Simulation summary

At the DD-PBE0 on HSE06 geometries level, Wᵢ in monoclinic HfO₂ (charge +3, spin 1/2, about C1 symmetry, nucleus: O with 1 W at 2.08 Å and 3 Hf at 2.10 to 2.29 Å, 2.08 Å from the atom with the most spin) shows an isotropic part of the ¹⁷O hyperfine tensor of -3.57 MHz, an axial component of the ¹⁷O hyperfine tensor, (A∥ − A_iso)/2 of -4.65 MHz, a C_Q(¹⁷O) of -3.38 MHz and a local spin population from Voronoi analysis of 0.033 electrons.

At the PBEsol on HSE06 geometries level, the V_O–C_Si center in α-quartz SiO₂ in No. 154 (charge -1, spin 1/2, about C1 symmetry, nucleus: O with 1 C at 1.38 Å and 1 Si at 1.64 Å, 1.38 Å from the atom with the most spin) shows an isotropic part of the ¹⁷O hyperfine tensor of -22.2 MHz, an axial component of the ¹⁷O hyperfine tensor, (A∥ − A_iso)/2 of -13.2 MHz, a C_Q(¹⁷O) of -9.20 MHz and a local spin population from Voronoi analysis of 0.082 electrons.

According to DD-PBE0 on HSE06 geometries, a vacancy of Al next to a vacancy of O in θ-Al2O3 in C2/m (charge -2, spin 1/2, on the Al site with 4 O at a mean 1.77 Å and the O site with 3 Al at a mean 1.83 Å, about Cs symmetry, nucleus: O with 3 Al at 1.75 to 1.85 Å, 1.85 Å from the atom with the most spin, mean of 2 alike) has an isotropic part of the ¹⁷O hyperfine tensor of -35.8 MHz, an axial component of the ¹⁷O hyperfine tensor, (A∥ − A_iso)/2 of -3.29 MHz, a C_Q(¹⁷O) of 4.09 MHz and a local spin population from Voronoi analysis of 0.033 electrons.